Simulation summary

When Si substitutional at the Se site of freestanding single-layer 1T-SnSe2 is calculated with r2SCAN+rVV10 + spin-orbit coupling (remark: the same atoms are lower as another defect; such values missed their lab check), the transition level above valence band (+2/+1) is 0.20 eV, the transition level below conduction band (+2/+1) is 0.88 eV and the transition level relative to the vacuum level (+2/+1) is -6.09 eV.
We ran DFT-r2SCAN on a suspended 0.57 nm diameter [110]-oriented nanowire of OsAl (Pm-3m, No. 221) (8 atoms per repeat, as Al4Os4) and found that its share of the bulk's bonds lost in the ideal cut (bonds of up to 3.12 Å) is 46 % and its share of undercoordinated atoms in the ideal cut is 100 %.
When an O atom (bonded to 3 In and 1 Zn; 2.97 Å from the defect) at interstitial H (charge -1; as a hydroxyl; nearest metals Zn at 2.5 Å, Zn at 2.6 Å, In at 2.7 Å, In at 2.8 Å and In at 2.9 Å) in amorphous oxide of In and Zn in the atomic ratio 2:1 is calculated with DFT-r2SCAN (remark: not checked against measurements; a learned potential made the glass; metals trap two of the electrons, and in HSE06 such forms are almost never as stable as charge +1; includes a lasting rearrangement of the glass; without the cell's charged background, about 0.2 eV higher per unit of positive charge; with the core hole its sign may differ), the initial-state O 1s binding-energy shift (relative to its element's mean in the defect-free film) is -0.34 eV and the initial-state O 1s binding-energy shift (relative to the same atom without the defect) is -0.08 eV.
We ran B3LYP-D4/C-PCM on the intermediate in the aqueous cleavage of the Al-O bond of AlCl2(H2O)-OAl(OH)2(H2O) (a cluster model of Al2O3) by F⁻ (3 further explicit waters, etchant at 1 mol/L, a path on which the metal first binds the new group; at this point: with the bond whole and a new group other than water on the metal) and found that its Al-O distance (bond to the leaving group) is 1.930 Å, its Al-F distance (new bond) is 1.779 Å and its angle between the new bond and the bond to the leaving group is 89 degrees.
When Ni_Cu at the (211) twin boundary in θ-CuAl2 (substituting for Cu 3.1 Å from the boundary plane, one solute atom per 0.74 nm²) is calculated with DFT-r2SCAN (remark: not checked against measurements), the segregation energy from a substitutional site in bulk CuAl2 (negative if bound) is -0.18 eV.
When the complex formed by a B-for-Si substitution and a vanadium-for-Si substitution in 4H-carborundum (4H polytype, charge -1, spin 1/2, on the hexagonal site of Si and the quasi-cubic site of Si, about C1 symmetry) is calculated with PBEsol on HSE06 geometries, the net spin on all the B atoms is 0.02 electrons, the net spin on all the C atoms is -0.01 electrons, the net spin on all the Si atoms is 0.09 electrons and the net spin on all the V atoms is 0.90 electrons.
We ran HSE06 on r2SCAN geometries on the nearest metal to an H on metal at an O vacancy holding two H (charge +2) in amorphous oxide of In and Ga in the atomic ratio 3:1 (remark: such values missed their lab check; a learned potential made the glass; some sites include a lasting rearrangement of the glass) and found that its size of the quadrupole coupling C_Q of ⁷¹Ga (mean over 5 sites where that is Ga) is 17.2 MHz, its size of the quadrupole coupling C_Q of ⁷¹Ga (lowest of 5 sites where that is Ga) is 12.0 MHz, its size of the quadrupole coupling C_Q of ⁷¹Ga (highest of 5 sites where that is Ga) is 20.4 MHz and its scatter (1σ) of the size of the quadrupole coupling C_Q of ⁷¹Ga (over 5 sites where that is Ga) is 3.3 MHz.
We ran LAK on r2SCAN geometries on Zn-site-doped ZnTe (F-43m) with 2.8×10²⁰ Li atoms per cm³ (1.56% of that sublattice) (periodic array of neutral dopants, at the undoped r2SCAN+rVV10 lattice, no spin-orbit coupling) (remark: the same calculation in HSE06 missed its lab check) and found that its rise of the absorption edge (undoped host with as many holes in rigid bands) is 0.192 eV, its optical effective mass (undoped host with as many holes in rigid bands) is 0.517 m_e and its unscreened plasma energy (undoped host with as many holes in rigid bands) is 0.861 eV.
When the (S_O–V_O) defect complex in quartz (silicon(IV) oxide) (P3_221, No. 154) (charge +1, spin 1/2, about C1 symmetry, nucleus: S with 2 Si at 2.10 Å, part of the defect, 2.1 Å from the atom with the most spin) is calculated with DFT-HSE06 (remark: this charge is never the stable one; the sign means little, as η is near 1), the quadrupole coupling eQVzz/h of ³³S is 22.1 MHz and the field-gradient asymmetry η is 0.95.
When an isolated F adatom on a 1T-PtS2 monolayer is calculated with r2SCAN+rVV10 (remark: not checked against measurements), the adsorption energy from the free atom (negative if bound) is -1.781 eV.
We ran ωB97M-V/SMD//B3LYP-D4 on the first intermediate in the aqueous cleavage of the Ge-H bond of GeH3-H by OH⁻ with N(CH3)4⁺ (3 further explicit waters, etchant at 1 mol/L, its parts already together, associative path; at this point: adduct) and found that its Ge-H Wiberg bond order (bond to the leaving group) is 0.76, its intrinsic atomic orbital charge on the central Ge is 0.49 e, its intrinsic atomic orbital charge on the leaving H is -0.26 e and its Ge-O Wiberg bond order (new bond) is 0.28.
We ran LAK on r2SCAN geometries on an In atom (with a share of the trapped electrons; neighbours O at 2.16, 2.26, 2.33, 2.40 and 2.42 Å; nearest metal Zn at 2.77 Å; 3.04 Å from the defect) at interstitial H (charge -1; as a hydroxyl; nearest metals Zn at 2.2 Å, In at 2.4 Å, In at 2.6 Å, Zn at 2.7 Å and Zn at 2.8 Å) in amorphous In-Ga-Zn-O (In:Ga:Zn = 2:1:3) (remark: such values missed their lab check, which had only other elements; a learned potential made the glass; it may ionize in a larger cell; metals trap two of the electrons, and in HSE06 such forms are almost never as stable as charge +1) and found that its quadrupole coupling C_Q of ¹¹⁵In is -273 MHz and its field-gradient asymmetry η is 0.30.